Simulation summary

ZrNb2WP4 in Pmm2; PET-OMat-S (machine-learned potential); minimum optical phonon frequency ω_min at the Γ point (imaginary modes negative) 80.92 1/cm
SnP3 in Pmm2; r²SCAN; minimum optical phonon frequency ω_min at the Γ point (imaginary modes negative) -261.1 1/cm
chalcopyrite CdGeP2 in I-42d, -1% biaxial strain in the (001) plane; r²SCAN; minimum optical phonon frequency ω_min at the Γ point (imaginary modes negative) 64.16 1/cm
InGaB2N4 in I-42m; PBEsol; minimum optical phonon frequency ω_min at the Γ point (imaginary modes negative) 204.8 1/cm; ⟨ε_∞⟩ 6.325; κ_l,avg (300 K) 37.61 W/m-K; lattice thermal conductivity κ_⊥ (normal to c) at room temperature 37.92 W/m-K; c-axis lattice thermal conductivity at room temperature 36.97 W/m-K; average lattice thermal conductivity of the isotopically pure crystal at room temperature 38.31 W/m-K
ZnAl4Sb4S in R3m, under +2.25% shear between [0001] and [1-100]; PBEsol; minimum optical phonon frequency ω_min at the Γ point (imaginary modes negative) 36.11 1/cm
B2 NiAl in Pm-3m, +6.75% shear strain between [001] and [110]; PBEsol; minimum optical phonon frequency ω_min at the Γ point (imaginary modes negative) 257.9 1/cm
SrTa2O6 in C2/m, +3.6% shear strain between [100] and [010]; PBEsol; minimum optical phonon frequency ω_min at the Γ point (imaginary modes negative) 101.6 1/cm; ⟨ε_∞⟩ 3.898; zero-frequency electronic refractive index (directional average) 1.974
Sn2TaSe4Te2 in C2/m, (001)-plane biaxial strain: +1%, cell clamped out of plane; rVV10; minimum optical phonon frequency ω_min at the Γ point (imaginary modes negative) -78.73 1/cm